Calculated properties

Formula & Space group & Case & Functional & Remark & Result \\
\hline
Mg3ZnO4 & Pmmm & electrons & HSE06 + SOC & - & Seebeck coefficient at 300 K (doping 1e+18 per cm³) -352 μV/K; Seebeck coefficient at 300 K (doping 1e+19 per cm³) -167 μV/K; Seebeck coefficient at 300 K (doping 1e+20 per cm³) -47 μV/K \\
ReP3 & Pnma & hole carriers & r2SCAN + SOC & The undoped crystal's own electrons and holes change the coefficient by 10 μV/K or more up to 10¹⁸ per cm³ at 300 K, up to 10²⁰ at 600 K and up to 10²⁰ at 900 K, and the second set's often at heavier doping and lower temperature too. Those values, of which some even have their sign reversed, hang on the gap, and on giving electrons and holes the same relaxation time. r2SCAN usually makes a gap too narrow. HSE06 gives these bands a gap of 0.39 eV & Seebeck coefficient at 300 K (doping 1e+18 per cm³) 114 μV/K; Seebeck coefficient at 300 K (doping 1e+19 per cm³) 167 μV/K; Seebeck coefficient at 300 K (doping 1e+20 per cm³) 89 μV/K; Seebeck coefficient at 300 K (doping 1e+21 per cm³) 38 μV/K \\
Hg3Cs2Ge2S8 & P-1 & electron carriers & r2SCAN + SOC & - & Seebeck coefficient at 300 K (doping 1e+18 per cm³) -371 μV/K; Seebeck coefficient at 300 K (doping 1e+19 per cm³) -184 μV/K; Seebeck coefficient at 300 K (doping 1e+20 per cm³) -63 μV/K; Seebeck coefficient at 300 K (doping 1e+21 per cm³) -27 μV/K \\
Ba(BF4)2 & C2/m & holes & HSE06 + SOC & The holes are so heavy that they may hop rather than move in bands, which the calculation assumes & Seebeck coefficient at 300 K (doping 1e+18 per cm³) 798 μV/K; Seebeck coefficient at 300 K (doping 1e+19 per cm³) 600 μV/K; Seebeck coefficient at 300 K (doping 1e+20 per cm³) 401 μV/K; Seebeck coefficient at 300 K (doping 1e+21 per cm³) 204 μV/K \\
AlZnPSe & R3m & electron carriers & r2SCAN + SOC & - & Seebeck coefficient at 300 K (doping 1e+18 per cm³) -472 μV/K; Seebeck coefficient at 300 K (doping 1e+19 per cm³) -278 μV/K; Seebeck coefficient at 300 K (doping 1e+20 per cm³) -111 μV/K; Seebeck coefficient at 300 K (doping 1e+21 per cm³) -35 μV/K \\
Bi2(CO3)3 & I213 & holes & r2SCAN + SOC & - & Seebeck coefficient at 300 K (doping 1e+18 per cm³) 633 μV/K; Seebeck coefficient at 300 K (doping 1e+19 per cm³) 437 μV/K; Seebeck coefficient at 300 K (doping 1e+20 per cm³) 254 μV/K; Seebeck coefficient at 300 K (doping 1e+21 per cm³) 106 μV/K \\
SiS2 (silicon(IV) sulfide) & P21/c & electron carriers & HSE06 + SOC & - & Seebeck coefficient at 300 K (doping 1e+18 per cm³) -430 μV/K; Seebeck coefficient at 300 K (doping 1e+19 per cm³) -238 μV/K; Seebeck coefficient at 300 K (doping 1e+20 per cm³) -96 μV/K; Seebeck coefficient at 300 K (doping 1e+21 per cm³) -62 μV/K \\
Mg3(AsO4)2 (magnesium orthoarsenate) & P21/c & electron carriers & HSE06 + SOC & - & Seebeck coefficient at 300 K (doping 1e+18 per cm³) -392 μV/K; Seebeck coefficient at 300 K (doping 1e+19 per cm³) -202 μV/K; Seebeck coefficient at 300 K (doping 1e+20 per cm³) -63 μV/K \\
CdMgTeSe & I212121 & electron carriers & HSE06 + SOC & - & Seebeck coefficient at 300 K (doping 1e+18 per cm³) -270 μV/K; Seebeck coefficient at 300 K (doping 1e+19 per cm³) -105 μV/K; Seebeck coefficient at 300 K (doping 1e+20 per cm³) -28 μV/K \\
IrP3O9 & P-1 & electron carriers & HSE06 + SOC & - & Seebeck coefficient at 300 K (doping 1e+18 per cm³) -614 μV/K; Seebeck coefficient at 300 K (doping 1e+19 per cm³) -417 μV/K; Seebeck coefficient at 300 K (doping 1e+20 per cm³) -232 μV/K; Seebeck coefficient at 300 K (doping 1e+21 per cm³) -89 μV/K \\
CNAS (NbAl3Ca3Si2O14) & - & hole carriers & r2SCAN + SOC & The holes are so heavy that they may hop rather than move in bands, which the calculation assumes & Seebeck coefficient at 300 K (doping 1e+18 per cm³) 757 μV/K; Seebeck coefficient at 300 K (doping 1e+19 per cm³) 559 μV/K; Seebeck coefficient at 300 K (doping 1e+20 per cm³) 363 μV/K; Seebeck coefficient at 300 K (doping 1e+21 per cm³) 181 μV/K \\
PtBaGe & P213 & electron carriers & r2SCAN + SOC & The undoped crystal's own electrons and holes change the coefficient by 10 μV/K or more up to 10²¹ per cm³ at 300 K, up to 10²¹ at 600 K and up to 10²¹ at 900 K, and the second set's often at heavier doping and lower temperature too. Those values, of which some even have their sign reversed, hang on the overlap, and on giving electrons and holes the same relaxation time. HSE06 gives these bands no gap & Seebeck coefficient at 300 K (doping 1e+18 per cm³) 6 μV/K; Seebeck coefficient at 300 K (doping 1e+19 per cm³) 6 μV/K; Seebeck coefficient at 300 K (doping 1e+20 per cm³) 6 μV/K; Seebeck coefficient at 300 K (doping 1e+21 per cm³) 4 μV/K \\
In4MgCaS8 & R3m & hole carriers & r2SCAN + SOC & The undoped crystal's own electrons and holes change the coefficient by 10 μV/K or more up to 10¹⁸ per cm³ at 900 K, and the second set's often at heavier doping and lower temperature too. Those values hang on the gap, and on giving electrons and holes the same relaxation time. r2SCAN usually makes a gap too narrow. HSE06 gives these bands a gap of 1.52 eV & Seebeck coefficient at 300 K (doping 1e+18 per cm³) 614 μV/K; Seebeck coefficient at 300 K (doping 1e+19 per cm³) 420 μV/K; Seebeck coefficient at 300 K (doping 1e+20 per cm³) 255 μV/K; Seebeck coefficient at 300 K (doping 1e+21 per cm³) 149 μV/K \\
Sr2MgSb2 & Cmc21 & electrons & HSE06 + SOC & - & Seebeck coefficient at 300 K (doping 1e+18 per cm³) -376 μV/K; Seebeck coefficient at 300 K (doping 1e+19 per cm³) -188 μV/K; Seebeck coefficient at 300 K (doping 1e+20 per cm³) -56 μV/K \\
Na2B2O4(OH)4·6H2O & P-1 & electrons & HSE06 + SOC & - & Seebeck coefficient at 300 K (doping 1e+18 per cm³) -591 μV/K; Seebeck coefficient at 300 K (doping 1e+19 per cm³) -394 μV/K; Seebeck coefficient at 300 K (doping 1e+20 per cm³) -204 μV/K; Seebeck coefficient at 300 K (doping 1e+21 per cm³) -62 μV/K \\
BiAl2Sb & I-42d & hole carriers & HSE06 + SOC & - & Seebeck coefficient at 300 K (doping 1e+18 per cm³) 411 μV/K; Seebeck coefficient at 300 K (doping 1e+19 per cm³) 221 μV/K; Seebeck coefficient at 300 K (doping 1e+20 per cm³) 74 μV/K \\